{"formula": "MnCd₄S₄Se", "sg": "I4̄, No. 82", "case": "(100) face, 13.8-Å-thick slab", "xc": "PBEsol", "surface energy σ [J/m²]": 0.75}
{"formula": "Mn2B", "sg": "I4/mcm", "case": "Fe substituting for Mn, 1 in 16", "xc": "HSE06", "remark": "doubtful: it includes the strain energy of another functional's geometry", "substitutional energy [eV]": -10.72}
{"formula": "VZr₃N₄", "sg": "Pm3̄m, No. 221", "xc": "r2SCAN", "remark": "not the ground state", "D(E) averaged from about 0.4 eV below to about 0.4 eV above E_F [states/eV per atom]": 0.301, "spin polarisation in the vicinity of the Fermi level [%]": 20.48, "maximum site-projected spin moment [μ_B]": 2.221, "energy relative to the composition-weighted average of ZrN and VN in their Fm3̄m forms [meV per atom]": -14.69}
{"formula": "Ti2NbRuAl4", "sg": "Pmmm", "case": "W substituting for Nb, 1 in 4", "xc": "r2SCAN", "D(E) averaged from about 0.4 eV below to about 0.4 eV above E_F [states/eV per atom]": 0.604}
{"formula": "ZnCdMgSe₃", "sg": "Cm, No. 8", "case": "neutral Zn vacancy, 36-atom cell, chemical potentials of the pure elements", "xc": "r2SCAN", "defect formation energy [eV]": 4.11}
{"formula": "GaNi₂Y₂", "sg": "Immm, No. 71", "case": "(010) face, 5.3-Å-thick slab", "xc": "HSE06", "work function φ [eV]": 3.47}
{"formula": "PdVS₂", "sg": "P6̄m2, No. 187", "case": "(112̄0) face, 9.2-Å-thick slab", "xc": "r2SCAN+SOC", "remark": "doubtful: it includes the strain energy of another functional's geometry", "surface energy σ [J/m²]": 1.06}
{"formula": "Rb2NaNbOF5", "sg": "I4mm", "xc": "WC", "remark": "doubtful: the average over energy may be far from the value at the Fermi level itself, and can even change the other way", "D(E) averaged from about 0.4 eV below to about 0.4 eV above E_F [states/eV per atom]": 0.293}
{"formula": "Hf₄S₄SeTe₃", "sg": "P3m1, No. 156", "case": "P replacing S (site 2 of 4), 1 in every 12 substituted", "xc": "r2SCAN", "D(E) averaged from about 0.4 eV below to about 0.4 eV above E_F [states/eV per atom]": 0.220}
{"formula": "HfTa5Ag2", "sg": "P-4m2", "xc": "PBEsol", "D(E) averaged from about 0.4 eV below to about 0.4 eV above E_F [states/eV per atom]": 1.006, "energy relative to the composition-weighted average of Ta₃Ag and Hf₃Ag in their Pm3̄n forms [meV per atom]": -4.252}
{"formula": "HfTa5W6", "sg": "Immm", "case": "(001) surface, 13.7 Å film", "xc": "GAM", "calculated energy band gap [eV]": 0.00}
{"formula": "CuAg₂", "sg": "P4/nmm, No. 129", "case": "(110) face, 8.0-Å-thick slab", "xc": "PBEsol", "surface energy σ [J/m²]": 1.24}
{"formula": "AlCuF₆", "sg": "R3̄, No. 148", "case": "(112̄0) face, 9.7-Å-thick slab", "xc": "LDA+U", "maximum site-projected spin moment [μ_B]": 1.117}
{"formula": "TcCoSr₂O₆", "sg": "I4/m, No. 87", "case": "(100) face, 5.5-Å-thick slab", "xc": "HSE06", "remark": "not the ground state", "VBM depth below vacuum [eV]": 5.14}
{"formula": "Sn3Ge4Si5", "sg": "Cm", "case": "neutral Ge vacancy (site 3 of 4), 24-atom cell", "xc": "r2SCAN+SOC", "D(E) averaged from about 0.4 eV below to about 0.4 eV above E_F [states/eV per atom]": 0.183}
{"formula": "NbVO₄", "sg": "P4̄2₁m, No. 113", "xc": "PBEsol", "net magnetic moment μ [μ_B/atom]": 0.33}
{"formula": "GaAl2PSb2", "sg": "Cm", "case": "(010) surface, 10.5 Å film", "xc": "HSE06", "calculated energy band gap [eV]": 1.25}
{"formula": "AlAgAu₂", "sg": "P4/mmm, No. 123", "case": "(110) face, 8.7-Å-thick slab", "xc": "PBEsol", "calculated energy band gap [eV]": 0.00}
{"formula": "Ga₂Pd₂Ba₃", "sg": "Immm, No. 71", "case": "(100) face, 10.9-Å-thick slab", "xc": "PET-MAD-S 1.6 (machine-learned potential)", "surface energy σ [J/m²]": 0.66}
{"formula": "InCuTiMg", "sg": "P4mm, No. 99", "case": "(110) face, 10.7-Å-thick slab", "xc": "BEEF-vdW", "remark": "doubtful: it includes the strain energy of another functional's geometry", "surface energy σ [J/m²]": 1.07}
{"formula": "FeBaN₃", "sg": "C2/m, No. 12", "case": "(010) face, 6.6-Å-thick slab", "xc": "PBEsol", "work function φ [eV]": 2.81}
{"formula": "GaGe₂Sb", "sg": "I4̄2d, No. 122", "case": "(110) face, 10.4-Å-thick slab", "xc": "LDA", "remark": "doubtful: it includes the strain energy of another functional's geometry", "surface energy σ [J/m²]": 0.87}
{"formula": "Ir₄ZrMg₃", "sg": "Im3̄m, No. 229", "case": "neutral Zr vacancy, 32-atom host supercell", "xc": "PBEsol", "remark": "doubtful: the average over energy may be far from the value at the Fermi level itself, and can even change the other way", "D(E) averaged from about 0.4 eV below to about 0.4 eV above E_F [states/eV per atom]": 0.639}
{"formula": "Al₄RhRu₃", "sg": "I4/mmm, No. 139", "xc": "r2SCAN+D3(BJ)", "D(E) averaged from about 0.2 eV below to about 0.2 eV above E_F [states/eV per atom]": 0.534}
{"formula": "Zn₂Ca₃Sr", "sg": "P4mm, No. 99", "case": "(110) face, 7.9-Å-thick slab", "xc": "BLYP", "remark": "doubtful", "D(E) averaged from about 0.2 eV below to about 0.2 eV above E_F [states/eV per atom]": 0.878}
{"formula": "Y8ZnP3Te4", "sg": "R-3m", "case": "neutral Te vacancy (site 1 of 2), 32-atom cell", "xc": "r2SCAN", "D(E) averaged from about 0.4 eV below to about 0.4 eV above E_F [states/eV per atom]": 0.528}
{"formula": "ZrPbF₆", "case": "(110)-oriented slab, approximately 9 Å thick, with Cl on the outermost F sites", "xc": "HSE06", "VBM depth below vacuum [eV]": 8.61}
{"formula": "Au₂IrMg₃", "sg": "P4/mmm, No. 123", "case": "(110) face, 6.6-Å-thick slab", "xc": "HSE03", "work function φ [eV]": 4.20}
{"formula": "D019 GaMn₃", "sg": "P6₃/mmc, No. 194", "case": "Hf replacing Mn, 1 in every 18 substituted", "xc": "r2SCAN", "remark": "not the ground state", "D(E) averaged from about 0.4 eV below to about 0.4 eV above E_F [states/eV per atom]": 0.793, "spin polarisation in the vicinity of the Fermi level [%]": -45.48, "M_tot per cell [μ_B]": 55.99, "maximum site-projected spin moment [μ_B]": 3.613}
{"formula": "Cu₃Ge", "sg": "Pm3̄m, No. 221", "case": "(311) face, 11.0-Å-thick slab", "xc": "LDA", "D(E) averaged from about 0.2 eV below to about 0.2 eV above E_F [states/eV per atom]": 0.338}
{"formula": "Al₃Pt₂Sr₂", "sg": "C2/m, No. 12", "case": "(100) face, 9.7-Å-thick slab", "xc": "r2SCAN", "surface energy σ [J/m²]": 1.06}
{"formula": "In₂GeS", "sg": "I4̄2d, No. 122", "case": "(110) face, 8.5-Å-thick slab", "xc": "LDA", "remark": "doubtful: it includes the strain energy of another functional's geometry", "surface energy σ [J/m²]": 0.57}